{"formula": "ferroelectric orthorhombic ZrO2", "case": "Cu_Zr center", "xc": "r2SCAN with HSE06 band edges", "remark": "the carriers may be the host's own; a charge may not be stable; this method missed its lab check", "most positive stable charge [e]": 4}
{"formula": "amorphous 1:1:4 indium-gallium-zinc oxide", "case": "Ga atom (bonded to 4 O; 3.49 Å from the defect) at an O vacancy holding one H (charge -1; as H on metal; the missing O was bonded to 1 In and 3 Zn; nearest metals Zn at 1.6 Å, Zn at 1.8 Å, In at 2.0 Å, Zn at 2.1 Å and Zn at 3.5 Å)", "xc": "HSE06 on r2SCAN geometries", "remark": "such values missed their lab check; a learned potential made the glass; it may ionize in a larger cell; metals trap two of the electrons, and in HSE06 such forms are almost never as stable as charge +1", "⁷¹Ga quadrupole coupling C_Q (eQV_zz/h) [MHz]": 16.5}
{"formula": "amorphous In-Ga-Zn oxide (In:Ga:Zn = 2:1:2)", "case": "Zn atom (neighbours O at 1.94, 1.95 and 1.96 Å; H at 1.69 Å; nearest metal In at 2.90 Å; 1.69 Å from the defect) at an O vacancy holding one H (charge +1; as H on metal; the missing O was bonded to 3 In and 1 Zn; nearest metals Zn at 1.8 Å, In at 2.2 Å, In at 2.4 Å, In at 2.6 Å and In at 3.2 Å)", "xc": "HSE06 ΔSCF on r2SCAN geometries", "remark": "not checked against measurements; a learned potential made the glass; without the cell's charged background, about 0.2 eV higher per unit of positive charge", "Zn 2p core-level binding energy shift relative to the Zn average in the defect-free film [eV]": 0.04}
{"formula": "a-HfO2 with a surface OH coverage of 6.7 per nm²", "case": "reaction [C2H5S]* + Hf(NMe2)4 → NMe2* + [C2H5S]Hf(NMe2)3 (Hf(NMe2)4 = tetrakis(dimethylamido)hafnium) at a full inhibitor layer of ethanethiol (bound by EtSH + OH* → C2H5S* + H2O; 3.3 per nm²), surface cell area 1.19 nm², p = 10 Pa", "xc": "transition-state theory on HSE06-D3(BJ)//r2SCAN+rVV10", "remark": "not checked against measurements; from a constrained structure, not a true saddle; one patch of a glass that a learned potential made; the products lie above the transition state; with estimated vibrations", "Arrhenius activation energy of the surface reaction starting from the adsorbed state at 250 °C [eV]": 0.74, "log10 k_fwd (k_fwd in s⁻¹, adsorbed reactant) at 250 °C": 6.0, "lg of the reactive collision probability at the surface at 250 °C": -11.7}
{"formula": "amorphous InGaZnO4 with a low mass density of 4.75 g cm⁻³", "case": "O atom (neighbours Ga at 1.92 Å (which has 4 O), In at 2.19 Å (5 O), In at 2.23 Å (5 O), Zn at 2.23 Å (4 O); 3.85 Å from the defect) at an O vacancy (charge 0; the missing O was bonded to 2 Ga and 1 Zn; nearest metals Ga at 2.1 Å, Ga at 2.4 Å, Zn at 2.6 Å, In at 3.6 Å and In at 3.6 Å)", "xc": "DFT-r2SCAN", "remark": "not checked against measurements; a learned potential made the glass; with the core hole its sign may differ", "O 1s BE shift (initial state only) vs. mean O BE of the defect-free film [eV]": 0.03, "initial-state O 1s core-level binding energy shift relative to the same atom in the defect-free structure [eV]": 0.47}
{"formula": "CH2OH(ads) on Ru(0001) with an initial EtCp coverage of 1.9 per nm²", "case": "in-plane cell area 1.59 nm²", "xc": "RPBE//rev-vdW-DF2", "remark": "the same calculation in rev-vdW-DF2 missed its lab check on clean surfaces; the clean surface's cell may differ in width", "change in adsorption energy relative to the clean surface (positive = weaker binding) [eV]": 0.36}
{"formula": "fluorinated wurtzite ZnO(0001), with 5.6 bridging F per nm²", "case": "etch step *ZnF + HF(g) → *ZnF-F + H (on 1 O) (HF splitting its H-F bond), site with one O initially coordinated to four Zn (1.93, 1.93, 1.93, 1.98 Å), 1.08 nm² surface cell", "xc": "r2SCAN+rVV10", "remark": "the polar slab has an unscreened field", "equilibrium length of the product's new Zn-F bond [Å]": 2.12}
{"formula": "elementary step CF3CHCHC(CF3)O* + * → CF3CCHC(CF3)O* + H* on θ-CuAl2(001) with Al termination", "xc": "RPBE//rev-vdW-DF2", "remark": "not checked against measurements; the surface itself rearranges", "Δ_rE for separately adsorbed species [eV]": 0.64}